First-principles data

Task: estimate the r2SCAN result for HfMnNi6 [P63/mmc, hexagonal].
Answer: DOS at EF with SOC 0.68 per eV per atom and cohesive energy per atom with spin-orbit coupling (SOC) 4.88 eV/atom

Task: estimate the r2SCAN result for h-ZrRuAs.
Answer: elastic constant C11 316 GPa, elastic constant C12 139 GPa, elastic constant C13 151 GPa, elastic constant C33 299 GPa and elastic constant C44 92.5 GPa

Task: estimate the r2SCAN result for WMoCr4 [F-43m, cubic].
Answer: number of electrons in occupied 5d states per W atom 4.9, normalized first moment of the occupied W 5d projected density of states about EF -2.67 eV, number of electrons in occupied 4d states per Mo atom 5.2, normalized first moment of the occupied Mo 4d projected density of states about EF -2.64 eV, number of electrons in occupied 3d states per Cr atom 5.2 and normalized first moment of the occupied Cr 3d projected density of states about EF -2.27 eV

Q: What does r²SCAN+rVV10 shifted to the HSE06 gap give for ReTe2 [P-1, triclinic]?
A: The static refractive index n(0) is 3.77, the optical permittivity ε_opt is 14.2, the optical constant n at 589 nm is 4.63, the static electronic birefringence is 0.635, the optical anisotropy Δn (589 nm) is 1.372 and the direct absorption edge (α = 1 μm⁻¹) is 1.30 eV.